Simulation summary

bare WC(0001), ending in W, reaction Hf(NMe2)4 → C8H23HfN4* + H* (by C-H scission; Hf(NMe2)4 = tetrakis(dimethylamido)hafnium), 0.88 nm² cell by r2SCAN+rVV10 (remark: not checked against measurements) => reaction energy (from the separated reactants to the adsorbed products) -5.48 eV
perovskite SrTiO3 with 2 La for Sr and 2 Ga for Ti in 8 formula units, one quasi-random cell, stress-free, space group Amm2, pseudocubic axes a ≤ b ≤ c, single domain at 0 K and fixed strain by LDA (remark: the same calculation in r2SCAN+rVV10 missed its lab check; functionals disagree over twofold along one direction; functionals disagree on whether it's polar; the cell is polar, so this may be a frozen ferroelectric's response; omits the quantum motion that keeps real SrTiO3 non-polar) => mean static permittivity 159, static permittivity along a 220, static permittivity along b 129, static permittivity along c 129
amorphous SiO2 slab bearing 4.1 OH per square nanometer of surface, band of the Si-O stretch of OH bonded to Hf and Si (mixed with the motion of the slab's own bonds; one mode per cell) at the reacting site before the step O-H* + (O)2HfCl2* → (O)3HfCl* + HCl (earlier: HfCl4 binds at O-H and loses Cl as HCl, then the grafted group loses Cl as HCl to another O-H), slab model with a cell area of 1.5 nm² by rev-vdW-DF2 (remark: one small patch, and a learned potential made the glass) => mean length of the stretching bonds 1.696 Å
O2 adsorbate on the clean (110) face of rutile-structured TiO2, associative (non-dissociative) adsorption at 0.87 nm⁻² by RPBE-D3//r2SCAN+rVV10 (remark: not checked against measurements; depends on the slab's thickness) => adsorption energy (negative if bound) -0.11 eV
amorphous InGaZnO4 with a low mass density of 5.53 g cm⁻³, In atom (with a share of the trapped electrons; neighbours O at 2.11, 2.25, 2.34 and 2.50 Å; nearest metal In at 3.25 Å; 2.19 Å from the defect) at an O vacancy (charge 0; the missing O was bonded to 1 In, 1 Ga and 1 Zn; nearest metals Zn at 2.2 Å, In at 2.2 Å, Ga at 2.6 Å, Zn at 3.2 Å and Zn at 3.3 Å) by r2SCAN (remark: a learned potential made the glass; it may ionize in a larger cell) => gain of s electrons in the atom's sphere (relative to the same atom without the defect) 0.21
clean Ru(0001) surface, tricarbonyl(trimethylenemethane)ruthenium adsorbed on a full inhibitor layer of trichloro(propyl)silane (bound by Si(nPr)Cl3 → SiC3H7Cl* + 2 Cl*; 1.3 per nm²), less one molecule per cell,, 1.57 nm² periodic slab model by transition-state theory on optB88-vdW//r2SCAN+rVV10 (remark: not checked against measurements; with estimated vibrations) => Arrhenius activation energy of molecular desorption (250 °C) 3.09 eV, log10 of the rate constant of molecular desorption in s⁻¹ (150 °C) -18.7, log10 of the rate constant of molecular desorption in s⁻¹ (250 °C) -11.6, log10 of the rate constant of molecular desorption in s⁻¹ (350 °C) -6.9
amorphous ternary oxide containing indium and zinc in a mole ratio of 1 to 3, O atom (bonded to 2 In and 2 Zn; 3.15 Å from the defect) at interstitial H (charge +1; as a hydroxyl; nearest metals Zn at 2.3 Å, In at 2.7 Å, Zn at 2.7 Å, Zn at 2.8 Å and In at 2.8 Å) by HSE06 on r2SCAN geometries (remark: such values missed their lab check; a learned potential made the glass) => quadrupole coupling C_Q of ¹⁷O 3.84 MHz
SrHg2 (space group Imma), r2SCAN structure, axes a < b < c by r2SCAN+SOC + Boltzmann transport with a constant relaxation time (remark: the same calculation in r2SCAN missed its lab check on Hall coefficients for a constant mean free path; a component's sign depends on the scattering that is assumed) => ordinary weak-field Hall coefficient at 295 K (negative if electron-like) (field along a) 2.92 ×10⁻¹⁰ m³/C, ordinary weak-field Hall coefficient at 295 K (negative if electron-like) (field along b) 21.3 ×10⁻¹⁰ m³/C, ordinary weak-field Hall coefficient at 295 K (negative if electron-like) (field along c) 1.62 ×10⁻¹⁰ m³/C, ordinary weak-field Hall coefficient at 295 K (negative if electron-like) (averaged over directions) 8.62 ×10⁻¹⁰ m³/C
monoclinic hafnium oxide (space group P21/c), point defect P_{O}, on O bonded to 3 Hf at 2.08 Å on average, magnetization 1 μB per cell at charge +6 and 0 μB per cell at charge +5, not the lowest-energy form at charge +5 by HISS (remark: it has rearranged away from the named sites; one charge is never the lowest (negative U); an unsure charge correction; one vibration describes it poorly; the host also self-traps holes; such barriers missed their lab check, and real ones can be far lower) => classical capture barrier from the configuration-coordinate curves (hole capture at charge +5) 0.06 eV, Marcus capture barrier (hole capture at charge +5) 0.03 eV
3C-silicon carbide, point defect Zr_{C} by DD-RSH-CAM (remark: a charge may not be stable) => highest stable charge 4 e
bare monoclinic-phase ZrO2 (-111) substrate, F atom (in C5HF6O2; bonded to C; one of 6 alike) of reacted hexafluoroacetylacetone (enol) (split into C5HF6O2 (on Zr) and H (on O)), surface coverage 0.75 nm⁻² by r2SCAN on r2SCAN+rVV10 geometries (remark: other products may be lower) => Bader charge of F (ground state) -0.66 e, Bader charge of F (with the core hole, counting its charge) 0.06 e, adsorbate's gain of Bader electrons with the core hole (which overstates the charge transfer) 0.09, range of the initial-state F 1s shifts over the like atoms (highest less lowest) 0.43 eV
parallel-stacked bilayer H-MoTe2 (AbA BcB), strain: -2% biaxial, stacking order: bottom → top, anions: uppercase by rev-vdW-DF2 (remark: not checked against measurements) => valence band maximum relative to the vacuum above -5.007 eV, conduction band minimum relative to the vacuum above -4.077 eV